Benchmark for Mo6InS8 Chevrel phase

Lattice constant a: calculated: GGA-PBEsol 9.207 Å | measured: 9.46 Å (rhombohedral, hexagonal axes)
Lattice constant c: calculated: GGA-PBEsol 10.98 Å | measured: 10.68 Å (rhombohedral, hexagonal axes)